Simulation summary

1. YPb2 (space group Cmcm), r2SCAN structure, axes c < a < b: DFT (PBEsol) Fermi velocity averaged over the Fermi surface 8.00 ×10⁵ m/s
2. bixbyite In2O3, pair made of an interstitial H atom and a substitutional N impurity at the O site (H_i–N_O), charge 0, C1 symmetry: r2SCAN meta-GGA H...O separation between the hydrogen of the defect and the closest acceptor it points towards 2.006 angstrom, d(N–H) at the defect 1.026 angstrom, total magnetic moment (spin contribution) 0 μ_B
3. pristine TiN(100), bis(cyclopentadienyl)dihydridomolybdenum adsorbed on a full inhibitor layer of butanethiol (bound by BuSH → C4H9S* + ½ H2; 5.6 per nm²), less one molecule per cell,, 1.78 nm² cell: r2SCAN+rVV10 (remark: not checked against measurements; the reference layer relaxed to a lower form) ΔE_ads for the molecularly adsorbed state (negative = stable) -0.50 eV
4. otherwise H-terminated 4H-SiC(000-1) with bilayer steps, reaction SiH2Cl* + H* → SiH2* + HCl(g) (elimination from an adsorbed fragment; the group's Cl leaves with the other site's H, and its Si atom bonds to that site) at two neighbouring atoms of a step's edge (Si-SiH2Cl and Si-H), 2.62 nm² cell: r2SCAN+rVV10 (remark: not checked against measurements) reaction energy with products at infinite separation 2.43 eV, ΔE(ads. products), pre-desorption reaction energy 2.17 eV, E_des of the gaseous product 0.26 eV
5. wurtzite AlN containing 27.1 at.% scandium relative to total cations, (0001) film at 0% biaxial strain, one quasi-random Al35Sc13N48 cell, uniform polarization reversal through the layered hexagonal structure: HSE06 on r2SCAN+rVV10 geometries (remark: not checked against measurements) ferroelectric switching barrier 271.6 meV per formula unit
6. clean (010) face of orthorhombic NiSi (Pnma, shortest axis b), surface Ni atom (bonded to 5 Si, and to Ga of the adsorbate; 0.1 Å below the adsorbate-free surface's top heavy atom) beside intact adsorbed GaMe3, coverage 0.89 per nm²: r2SCAN ΔSCF on r2SCAN+rVV10 geometries (remark: its lab check passed, but had no case like this; the thin slab distorts; the surface is metastable, as it has a lower form; at best metastable, as a reacted form is lower) Ni 2p3/2 core-level shift with respect to the substrate line -0.59 eV, initial-state contribution to the substrate-referenced nickel 2p3/2 binding-energy shift -0.57 eV, final-state (screening) contribution to the Ni 2p3/2 binding energy shift from the substrate line -0.02 eV
7. an adatom of W on free-standing monolayer 2H-MoS2: dielectric-dependent range-separated hybrid r2SCAN (remark: the same atoms are lower as another defect; a charge is only barely stable; such values missed their lab check) (2+/1+) level relative to the valence band maximum 0.05 eV, (2+/1+) level's depth below the conduction band minimum 2.70 eV, ε(+2/+1) vs. vacuum -6.61 eV
8. gas-phase dissociative ionization e⁻ + ZnMe2(NHMe2) → ZnMe2 + HNMe2⁺ + 2 e⁻: B2GP-PLYP-D3(BJ)//ωB97X-D3(BJ) (remark: not checked against measurements) 0 K thermochemical threshold energy 8.57 eV
9. amorphous indium gallium zinc oxide with an atomic ratio of In:Ga:Zn = 5:1:3, In atom (bonded to 5 O; to 6 O without the defect; 2.49 Å from the defect) at an O vacancy holding one H (charge +1; as H on metal; the missing O was bonded to 2 In, 1 Ga and 1 Zn; nearest metals Ga at 2.0 Å, In at 2.3 Å, In at 2.5 Å, Zn at 2.5 Å and In at 3.4 Å): HSE06 on r2SCAN geometries (remark: such values missed their lab check, which had only other elements; a learned potential made the glass) indium-115 quadrupolar coupling C_Q 154 MHz
10. otherwise clean Si0.25Ge0.75(001)-2×1, strained to the lattice of Si (−3.0%), reaction H* + H* → H2(g) (recombinative desorption) at the two atoms of one dimer (Si-H and Si-H), 2.36 nm² cell: HSE06-D3(BJ)//r2SCAN+rVV10 (remark: not checked against measurements; one random arrangement of the alloy) reaction energy with products at infinite separation 1.95 eV, ΔE(ads. products), pre-desorption reaction energy 1.85 eV, E_des of the gaseous product 0.09 eV
11. amorphous SiO2 with 4.1 OH/nm², band of the bend of OH bonded to Si (the lower in wavenumber of 2 such; one mode per cell) at the reacting site after the step O-H* + SiMe3(NMe2) → O-SiMe2(NMe2)* + CH4, 1.5 nm² cell: DFT (PBEsol) (remark: not checked against measurements; one small patch, and a learned potential made the glass; the product may have lower forms; rough, from few k-points) in-plane IR intensity per cell (x + y) 10 km/mol
12. a single Mo adatom on Cu(111) under 3% of biaxial tension: DFT (PBEsol) (remark: not checked against measurements) hopping barrier along the easiest diffusion direction 0.018 eV